DFT-PBEsol gives C4 Cr1 Mo1 W2 (space group Pmm2) (-1.5% (001) biaxial strain, out-of-plane dimension fixed) a N(E) within ~0.2 eV of EF of 0.212 states/eV per atom, an energy difference ΔE with respect to the unstrained lattice of 14.14 meV atom⁻¹ and a half-trace of the in-plane stress tensor (compression negative) of -15.74 GPa.
DFT-r2SCAN predicts that Hf1 O4 Zr1 (space group P4̄m2) (+3% (100) biaxial strain, out-of-plane dimension fixed) has a mean nearest-neighbor separation of 2.066 Å, a minimum distance from Zr to its nearest neighbors of 2.059 Å and a longest Zr bond length in the first coordination shell of 2.091 Å.